Computed values

1. BN in F-43m, S on N's site next to a vacancy of B, charge -1, spin 1/2, about C3v symmetry, nucleus: N with 4 B at 1.57 Å, 2.87 Å from the atom with the most spin, mean of 3 alike: r²SCAN on HSE06 geometries (remark: in a test radical the isotropic part was over 25% off the all-electron value) ¹⁴N Fermi contact hyperfine constant 4.61 MHz, ¹⁴N dipolar HFCC A$_{dip}$ (A∥ = A$_{iso}$ + 2A_dip) 1.15 MHz